Calculated properties

formula & symmetry & case & theory & result \\
\hline
Sr$_2$HfZrO$_6$(100) surface & I4/m & 11.5-Å-thick slab & DFT-LDA & ionization potential 5.99 eV \\
PtNi$_3$(110) surface & P4/mmm & 7.4-Å-thick slab & DFT (PBEsol) & mean distance to the nearest neighbour 2.415 Å; distance between the film's outermost nuclei 5.679 Å; shortest distance between two atoms 2.343 Å \\